DFT results

Task: estimate the GGA-PBEsol result for the (111) face of Si (hydrogen-terminated film, 12.6 Å thick).
Answer: IP 4.73 eV

Task: estimate the rSCAN result for a (001) slab of CsI (approximately 12 Å thick, with Ag on the outermost Cs sites).
Answer: IP 6.72 eV

Task: estimate the GGA-PBEsol result for the (100) surface of beta-GaAlO3 (C2/m) (17.9 Å film).
Answer: IP 7.13 eV

Task: estimate the HSE06@PBE result for a two-dimensional (2D) nanosheet of 3R-ZrCl₂ (No. 160) (1-layer slab).
Answer: IP 4.11 eV

Task: estimate the DFT-LDA result for a sheet of Bi2Te2Se (R-3m) (1 layer).
Answer: IP 5.53 eV

Experiment gives In2O3 (Ia-3) an ionisation energy of 8.15 eV.
Task: estimate the RPBE result for the (101̄1) face of corundum-type In₂O₃ (No. 167) (6.9 Å thick).
Answer: IP 7.70 eV

Task: estimate the GGA-PBEsol result for a two-dimensional (2D) nanosheet of Ga₂In₂TeSe₃ (remark: doubtful).
Answer: IP 5.60 eV

Task: estimate the HSE result for the (001) face of Zr₃HfO₈ (No. 71) (10.4 Å thick).
Answer: IP 7.97 eV

Q: What does HSE06@PBE give for the (100) face of LaSi₂TaO₈ (No. 119) (10.3 Å thick)?
A: The IP is 8.16 eV.

Task: estimate the PW91 result for the (100) face of AlIn₂As₂Sb (No. 44) (8.5 Å thick).
Answer: IP 4.89 eV

Task: estimate the HSE06@PBE result for a sheet of SnCdSSe (R3m) (1 layer) (remark: doubtful).
Answer: IP 6.14 eV

Q: What does GGA-PBE give for the (101̄0) face of CoF₃ (No. 167) (7.4 Å thick) (remark: not the ground state)?
A: The IP is 7.87 eV.

Q: What does HSE give for the (100) surface of Al4BSb5 (Imm2) (8.4 Å film)?
A: The IP is 5.26 eV.

Task: estimate the GGA-PBE result for the (100) face of Ga₅P₄Sb (No. 44) (4.0 Å thick).
Answer: IP 5.41 eV

Task: estimate the r²SCAN+D3(BJ) result for a two-dimensional (2D) nanosheet of BiSb₅Te₉ (No. 8) (2-layer stack).
Answer: IP 4.93 eV

Task: estimate the HSE06@PBE result for a (112̄0) slab of LuLaO₃ (~8 Å thick, indexed on the ordered crystal's axes, outermost La replaced by Y).
Answer: IP 5.72 eV